First-principles data

WC run on ZrNb2CN2 in C2/m finished: calculated energy gap = 0.00 eV
GGA-PBE run on TiNb4AlC2 in P-6m2, Pb substituting for Al, 1 in 4 (remark: doubtful: it includes the strain energy of another functional's geometry) finished: substitution energy E_sub = 1.30 eV
r²SCAN run on MgCu2-type SrAl2, neutral V_Sr, 48-atom cell finished: mean outward NN displacement Δr around the defect = -0.021 angstrom, greatest distance moved by any host atom = 0.188 angstrom
AM05 run on ScZn2Te3H in P-6m2, (11-20) face, 7.8 Å film finished: electron affinity (EA) = 4.32 eV